Task: estimate the r2SCAN result for Al4CO4 (space group Cmc21).
Answer: mean phonon frequency ⟨ω⟩ for Al atoms 441 cm⁻¹, mean phonon frequency ⟨ω⟩ for C atoms 697 cm⁻¹ and mean phonon frequency ⟨ω⟩ for O atoms 509 cm⁻¹

Q: What does r2SCAN give for Ca3ZrSi2O9 (space group P21/c)?
A: The mean phonon frequency ⟨ω⟩ for Ca atoms is 214 cm⁻¹, the mean phonon frequency ⟨ω⟩ for Zr atoms is 223 cm⁻¹, the mean phonon frequency ⟨ω⟩ for Si atoms is 597 cm⁻¹ and the mean phonon frequency ⟨ω⟩ for O atoms is 463 cm⁻¹.